DFT results

PBEsol on HSE06 geometries predicts that Y on Al's site next to Zn on Al's site in α-Al2O3 in R-3c (charge +1, spin 1, about C1 symmetry, nucleus: Al with 6 O at 1.83 to 2.01 Å, 1.89 Å from the atom with the most spin) (remark: the isotropic part lacks core polarization) has an isotropic component of the aluminum-27 hyperfine interaction of -9.16 MHz and a ²⁷Al anisotropic hyperfine constant b (A∥ = a + 2b) of 0.38 MHz.
DD-PBE0 on HSE06 geometries predicts that a B–O defect pair ($\mathrm{B_{Al}}$–$\mathrm{O_{N}}$) in w-aluminum nitride (charge 0, spin 1/2, about Cs symmetry, nucleus: Al with 4 N at 1.88 to 1.94 Å, 3.25 Å from the atom with the most spin) (remark: the isotropic part lacks core polarization) has an isotropic component of the aluminum-27 hyperfine interaction of 74.9 MHz and a ²⁷Al anisotropic hyperfine constant b (A∥ = a + 2b) of 3.30 MHz.